Simulation summary

* dissociative attachment process e + HfHF3 → H + HfF3⁻ in the gas phase: CCSD(T)//ωB97X-D3(BJ) (remark: not checked against measurements) thermochemical threshold energy at 0 K 2.08 eV